## lanthanum borate (LaBO3) [P-1]
r2SCAN meta-GGA results
energy of formation: -3.32 eV/atom

## yttrium silver zinc fluoride YAgZnF6 [P-31c]
r2SCAN meta-GGA results
energy of formation: -3.00 eV/atom